Computed values

## hexagonal close-packed Mg, +4.5% biaxial strain parallel to (10-10), zero out-of-plane strain
PBE+rVV10L results
remark: without LO-TO splitting
highest-frequency Γ mode without LO–TO splitting: 208 cm^-1
experiment: unstrained Mg (hcp, P63/mmc): highest zone-centre phonon 7.23 THz (290 K, Γ3+ mode, from force-constant fit to measured phonon data)